Computed values

With r2SCAN on r2SCAN+rVV10 geometries, we obtain for a surface Ir atom (bonded to 9 Ir, and to C of the adsorbate; 0.2 Å above the adsorbate-free surface's top heavy atom; one of 2 alike) beside reacted Cr(CO)6 (split into C4CrO4 (on Ir) and 2 × CO (on Ir)) on adsorbate-free Ir(111) (coverage 0.98 × 10¹⁴ cm⁻²) (remark: other products may be lower) an initial-state Bader charge of Ir (no core hole) of 0.09 e and a net Bader charge of the core-ionized iridium atom, core-hole charge included of -0.07 e.